Simulation summary

gaseous SnCl, name: tin monochloride
functional: binary-encounter-Bethe (BEB) theory on G0W0 levels//ωB97X-D3(BJ)
remark: not checked against measurements
total electron-impact ionization cross section at 8 eV: 0.227 Å²
total electron-impact ionization cross section at 10 eV: 0.744 Å²
total electron-impact ionization cross section at 12 eV: 1.39 Å²
total electron-impact ionization cross section at 15 eV: 2.94 Å²
total electron-impact ionization cross section at 20 eV: 5.11 Å²
total electron-impact ionization cross section at 30 eV: 7.42 Å²